Calculated properties

hybrid DFT (HSE06) run on ZrSnO4 (Pmmm, No. 47) finished: computed minimum direct band gap = 3.66 eV, computed band gap with SOC = 3.67 eV
DFT (LDA) run on cadmium peroxide (Pnnm, No. 58) finished: total magnetic moment per atom = 0.0 μB/atom
DFT (r2SCAN) run on HfZrO(010) (P2_1/c, No. 14) finished: surface energy per unit area = 1.9 J/m²
r²SCAN+rVV10 run on Sc3Se4 (Cmmm) finished: total magnetic moment per atom = 0.0 μB/atom
r²SCAN+U run on RbCrVO3F3 (P2_1/m, No. 11) finished: bulk modulus K = 51 GPa
r²SCAN+rVV10 run on CoWTe4 (P2_1/m, No. 11) finished: formation energy = -0.1 eV per atom
r²SCAN+U run on MgMo2O4 (Fd-3m, No. 227) finished: largest site-resolved magnetic moment = 1.75 Bohr magnetons, μ0M = 0.00 T, energy change from FM to the most stable non-FM ordering = -217 meV per magnetic atom
r²SCAN+DMFT at 600 K with a fixed double counting run on Mg2Fe3GeSi2N8 (P1, No. 1) finished: relative resistivity variation (assumed scattering rate 1/τ → 0.1/τ) = 29 %, electronic contribution to the thermal conductivity of the paramagnetic phase at 600 K (DMFT) = 0.7 W/m-K
r²SCAN+rVV10 run on NaTmZnS3 (R3m, No. 160) finished: formation energy = -1.7 eV per atom
DFT (r2SCAN) run on zinc antimonate (P4_2/mnm, No. 136) finished: shear modulus μ = 96 GPa, Young's modulus of elasticity = 249 GPa
DFT (r2SCAN) run on CaHf4TiCo4PtSb6 (P3m1, No. 156) finished: formation energy = -0.8 eV per atom
DFT (r2SCAN) run on InGa2Al10Sb11As2 (C2) finished: density ρ = 4.49 g/cc, decomposition energy (negative if stable) = 18 meV/atom, cohesive energy per atom = 3.29 eV per atom
strained cells' levels (r²SCAN, without spin-orbit coupling) run on Cu3Au3Nb2Se8 (R3m, No. 160), temperature: 600, bands: hse06, carriers: holes, doping: 19 finished: deformation potential constant for holes = 1.0 eV
DFT (r2SCAN) run on Au4Cd3Zn (P-3m1, No. 164) finished: formation energy = -0.2 eV per atom
DFT (r2SCAN) run on Na2MgZnP2 (P-6m2) finished: volume per atom = 21 Å3/atom
DFT (r2SCAN) run on K4MgS3(11-2) (C2/m, No. 12) finished: surface energy per unit area = 0.3 J/m²
DFT (r2SCAN) run on Sc2ZrCdB4 (P-6m2) finished: formation energy = -0.8 eV per atom
DFT (r2SCAN) run on DyYO2S (P3m1, No. 156), temperature: 300 finished: c-axis κ_lat at 300 K from first-principles Boltzmann transport (r²SCAN) = 10.45 W/m-K
Boltzmann equation in r²SCAN run on calcite-type aluminium orthoborate, temperature: 300 finished: average κL at 300 K (BTE, r2SCAN) = 44.34 W/m-K, lowest directional κL at 300 K (r2SCAN, phonon BTE) = 42.54 W/m-K, ratio of κL in the most conductive direction to that in the least conductive at 300 K (Boltzmann transport, r²SCAN) = 1.06, ⟨Γ/ω⟩ (phonon BTE, r2SCAN, 300 K) = 0.55 %, off-diagonal fraction κOD/κL at 300 K (BTE, r2SCAN) = 1.04 %
DFT (r2SCAN) run on Co3P (P4/nmm), (101) surface finished: surface energy per unit area = 2.2 J/m²
r²SCAN, harmonic run on tantalum heminitride (P-31m, No. 162) finished: lowest zone-centre optical mode frequency calculated with r2SCAN (negative if imaginary) = 114 cm⁻¹, highest Γ-point phonon frequency without LO-TO splitting (r2SCAN) = 618 cm⁻¹, softest cell-doubling zone-boundary phonon in r2SCAN (imaginary frequencies given as negative) = 61 cm⁻¹, largest imaginary phonon frequency (r2SCAN, given as negative, 0 if none) = 0 cm⁻¹, maximum phonon frequency (r2SCAN) = 631 cm⁻¹, average phonon frequency (r2SCAN) = 296 cm⁻¹
PET-MAD, in a cluster expansion on structures that the potential relaxed and DFT didn't run on Bi2Mg2Te5 (P-3m1), pair: Bi Mg (remark: for two elements that lie mostly apart) finished: critical temperature for disordering predicted by a machine-learned interatomic potential's cluster expansion = 1160 K
DFT (r2SCAN) run on Cs8Pt (I4/m), (310) surface finished: surface energy per unit area = 0.1 J/m²
r²SCAN, at 300 K with vibrations run on Nd2Zn6PbGe2 (Amm2) finished: phonon-corrected volume V at 300 K from the r2SCAN meta-GGA = 20.12 Å3/atom